First-principles data

At the DFT (PBEsol) level, Al2PSb (R3m, #160) (-2.4% biaxial strain parallel to (11-20)) shows a min. optical phonon freq. at Γ (imag. as negative) of 59.48 cm⁻¹.